Calculated properties

When NbPt2Ge3 (Pm) is calculated with hybrid DFT (HSE06), the V/N is 17 Å3/atom.

When ZrV4W (No. 216) is calculated with HISS, the V/N is 15 Å3/atom.

We ran DFT (r2SCAN) on YScCuAg (No. 99) and found that its V/N is 20 Å3/atom.

We ran DFT-LDA on Ti4N5 (No. 87) and found that its V/N is 10 Å3/atom.

We ran EAM (force field) on Ta3Co (P4/mmm) and found that its V/N is 16 Å3/atom.

We ran AM05 on Cs2SiCl5I (No. 107) and found that its V/N is 33 Å3/atom.

We ran r2SCAN+D3(BJ)-ATM on Ga5N3As2 (No. 160) (+2% biaxial strain in the (10-10) plane) and found that its V/N is 16 Å3/atom.

When GaGeO3 (No. 162) is calculated with DFT (PBEsol), the V/N is 13 Å3/atom.